DFT results

r2SCAN with HSE06 band edges predicts that C on O's site in cubic Y2O3 (Ia-3) (in the growth that favours it most) (remark: further charges may be stable) has a formation energy E_f of the defect with charge -2 for a Fermi level at the top of the valence band of 11.18 eV.

r2SCAN+rVV10 with HSE06 band edges predicts that O vacancy in C14H13N5O5 (P-1) (site 2i at 0.38 0.73 0.93) (remark: Its formation energy is below zero at every Fermi level, so either the crystal takes up this defect in bulk, or a competing phase that would limit it isn't listed) has an E_ZPL (electron capture, initial charge +1) of 2.36 eV, a Franck–Condon shift for electron capture at charge +1 of 0.45 eV, an average phonon energy for electron capture in charge state +1 of 117 meV, a classical electron capture barrier for charge state +1 of 2.00 eV, an emission maximum assuming radiative electron capture by a center of charge +1 of 1.91 eV and a free-to-bound emission linewidth at 300 K (electron capture in charge state +1) of 0.55 eV.

r2SCAN+U gives tetragonal Ni1 O6 Sb2(100) surface (P42/mnm) (terminated by 3 O over NiSb2, from the bulk band edges) a conduction band minimum below the vacuum level of 6.69 eV.

r2SCAN with HSE06 band edges predicts that S on N's site in MgZrN2 (R-3m) (in the growth that favours it most) (remark: further charges may be stable) has a defect formation energy with EF halfway between the VBM and CBM of 1.24 eV.

HSE predicts that a cobalt dopant on a tin site (Co_Sn) in cubic S2 Sn1 (Fd-3m) has a (2+/0) transition level above the valence band of 0.43 eV, a (2+/0) transition level below the conduction band of 1.64 eV, a (0/-) acceptor level above the valence band of 0.80 eV and a (0/-) acceptor level below the conduction band of 1.28 eV.

RPA+ on HSE06's orbitals gives Sb migration by the interstitial mechanism in BAs (zinc-blende, charge +1) (remark: this method missed its lab check) an energy barrier for migration in three dimensions of 3.01 eV.

r2SCAN+rVV10 with HSE06 band edges gives Na on Hg's site in Na4HgP2 (R-3m) (remark: further charges may be stable) a (0/-) acceptor level above the valence band of 0.66 eV and a (0/-) acceptor level below the conduction band of 0.92 eV.

r²SCAN predicts that orthorhombic Os1 Tm3(001) surface (Pnma) (terminated by Os over Tm) has a mean of the two principal surface stresses (tension positive) of -0.7 N/m.

r²SCAN predicts that a neutral O vacancy in La6BO6N3 (Cmcm) (site 8f at 0 0.12 0.61, O-rich) has an energy of formation of 5.66 eV.

r²SCAN predicts that Mn at infinite dilution in bcc Ta (remark: it replaces Ta) has an enthalpy of dissolution of the solute from its elemental form of 0.33 eV, a solution energy E_sol at solute saturation of 0.59 eV and a solute-induced volume change of -7.4 Å³ per solute atom.

DD-RSH-CAM predicts that a vacant oxygen site (Va_O) in monoclinic H1 Hg1 N1 O4 (P21/c) (Wyckoff position 4e at (0.44, 0.2, 0.5)) (remark: further charges may be stable) has a (2+/+) double donor level above the valence band of 1.31 eV, a (2+/+) double donor level below the conduction band of 4.55 eV, a (+/0) donor level above the valence band of 2.63 eV and a (+/0) donor level below the conduction band of 3.23 eV.

r2SCAN with HSE06 band edges predicts that Ag2GeS3 (Cmc21) has a p-type Fermi-level pinning energy relative to the valence band maximum of -0.20 eV.

HSE predicts that monoclinic As3 Ca2 Mg2(100) surface (C2/m) (terminated by Ca over As, from the bulk band edges) has a conduction band minimum below the vacuum level of 1.49 eV.

r²SCAN predicts that the (110) surface of Co2VSn (Fm-3m) (ending in Co2VSn over Co2VSn) has a local magnetic moment of the topmost Co atoms of 1.27 Bohr magnetons and a local magnetic moment of the topmost V atoms of 0.49 Bohr magnetons.

HSE predicts that triclinic C3H9AsN6O4(010) surface (P-1) (terminated by H over N, from the bulk band edges) has a conduction band minimum below the vacuum level of 1.03 eV.

r2SCAN with HSE06 band edges predicts that a molybdenum dopant on a lithium site (Mo_Li) in LiNbO3-type LiTaO3 (remark: further charges may be stable) has a ZPL for capture of a valence-band hole (initial charge state +3) of 2.80 eV, a Franck–Condon shift for hole capture at charge +3 of 1.10 eV, an average phonon energy ⟨ħω⟩ for hole trapping at a defect of charge +3 of 70 meV, a Huang–Rhys factor (lower bound) for hole capture in the +3 charge state of 15.7, a classical activation energy for non-radiative capture of a hole by the defect with charge +3 of 0.66 eV and a PL peak position for radiative hole capture by the +3 charge state of 1.70 eV.

r²SCAN predicts that orthorhombic P3 S1 Sc4(110) surface (Cmmm) (terminated by a half layer of PS over 2 Sc) has an outward relaxation of surface S atoms relative to the slab center of -0.10 Å and an outward relaxation of surface P atoms relative to the slab center of -0.06 Å.

r²SCAN predicts that monoclinic Li1 O4 Si1 Y1(12-1) surface (P21/c) (terminated by O over O and 2 O, from the bulk band edges) has a conduction band minimum below the vacuum level of 1.65 eV.

r2SCAN with HSE06 band edges gives a nitrogen dopant on an oxygen site (N_O) in monoclinic B2 Mg1 O5 Sr1 (P21/c) (Wyckoff position 4e at (0.28, 0.08, 0.55)) an E_ZPL (electron capture, initial charge 0) of 4.11 eV, a Franck–Condon shift for electron capture at charge 0 of 1.37 eV, an average phonon energy for electron capture in charge state 0 of 104 meV, a lower-bound Huang-Rhys factor for capture of an electron by the defect with charge 0 of 13.3, a classical electron capture barrier for charge state 0 of 1.36 eV and an emission maximum assuming radiative electron capture by a center of charge 0 of 2.73 eV.

r2SCAN with HSE06 band edges gives a vacant tellurium site (Va_Te) in trigonal Ca1 O6 Te1 Ti1 (P312) a (-/2-) double acceptor level above the valence band of 3.01 eV, a (-/2-) double acceptor level below the conduction band of 1.29 eV, a (2-/3-) triple acceptor level above the valence band of 3.64 eV, a (2-/3-) triple acceptor level below the conduction band of 0.65 eV, a (3-/4-) transition level above the valence band of 3.67 eV and a (3-/4-) transition level below the conduction band of 0.62 eV.

r²SCAN predicts that Ti6C2O (P42/mnm) has a nearest-neighbour Ti–C distance of 2.09 Å and a nearest-neighbour Ti–O distance of 2.09 Å.

r2SCAN+rVV10 with HSE06 band edges predicts that a vacant tellurium site (Va_Te) in tetragonal Ba1 Te3 (P-421m) (Wyckoff position 4e at (0.2, 0.7, 0.5)) (remark: further charges may be stable) has a (2+/0) transition level above the valence band of 0.34 eV, a (2+/0) transition level below the conduction band of 1.16 eV, a (0/2-) transition level above the valence band of 1.27 eV and a (0/2-) transition level below the conduction band of 0.23 eV.

r2SCAN with HSE06 band edges predicts that a vacant oxygen site (Va_O) in monoclinic Bi2 O2 Se3 Sr2 (C2/m) (under the most favorable growth conditions for the defect) (remark: further charges may be stable) has a formation energy E_f of the defect with charge +2 for a Fermi level at the top of the valence band of -0.06 eV, a formation energy E_f of the defect with charge +1 for a Fermi level at the top of the valence band of 0.76 eV and a formation energy E_f of the defect with charge 0 for a Fermi level at the top of the valence band of 1.43 eV.

r2SCAN+rVV10 with HSE06 band edges predicts that a lanthanum dopant on a calcium site (La_Ca) in trigonal Ba2 Ca1 Te3 (P-3m1) (under the most favorable growth conditions for the defect) has a formation energy E_f of the defect with charge +1 for a Fermi level at the top of the valence band of -1.86 eV, a formation energy E_f of the defect with charge -2 for a Fermi level at the top of the valence band of 5.02 eV and a formation energy E_f of the defect with charge -3 for a Fermi level at the top of the valence band of 7.38 eV.

HSE predicts that a boron dopant on a silicon site (B_Si) in tetragonal Al2 Mg1 N4 Si1 (I-42m) (remark: further charges may be stable) has a (+/0) donor level above the valence band of 1.23 eV, a (+/0) donor level below the conduction band of 3.26 eV, a (0/-) acceptor level above the valence band of 1.45 eV and a (0/-) acceptor level below the conduction band of 3.03 eV.

r2SCAN+rVV10 with HSE06 band edges predicts that a magnesium dopant on an indium site (Mg_In) in monoclinic Ga2 In1 Sb3 (Cc) (under the most favorable growth conditions for the defect) has a formation energy E_f of the defect with charge 0 for a Fermi level at the top of the valence band of 0.59 eV and a formation energy E_f of the defect with charge -1 for a Fermi level at the top of the valence band of 0.61 eV.

r²SCAN gives the (201) surface of U2Co2In (P4/mbm) (ending in Co over U) a WF of 3.10 eV.

HSE predicts that a boron dopant on a silicon site (B_Si) in β-MoSi2 (P6222) has a (0/-) acceptor level above the valence band of 0.00 eV and a (0/-) acceptor level below the conduction band of 0.54 eV.

r²SCAN gives monoclinic Bi2 Ca1 O4(110) surface (C2/c) (terminated by Bi over CaO3) a theoretical Eg(surface) of 3.03 eV.

r2SCAN with HSE06 band edges predicts that a sulfur antisite on the cadmium site (S_Cd) in tetragonal ordered Cd0.5Zn0.5S (P-4m2) (remark: further charges may be stable) has a (2+/+) double donor level above the valence band of 0.03 eV, a (2+/+) double donor level below the conduction band of 2.51 eV, a (+/0) donor level above the valence band of 0.68 eV, a (+/0) donor level below the conduction band of 1.86 eV, a (0/2-) transition level above the valence band of 2.00 eV and a (0/2-) transition level below the conduction band of 0.54 eV.

HSE predicts that sulfur interstitial migration in ordered ferroelectric Hf0.5Zr0.5O2 (Pc) (charge state +2) has a barrier to migration in the [1 0 0] direction of 1.37 eV.

HSE gives a hydrogen interstitial (H_i) in double perovskite Ba2TmNbO6 (remark: 4f levels left out) a (+/-) transition level above the valence band of 3.96 eV and a (+/-) transition level below the conduction band of 0.54 eV.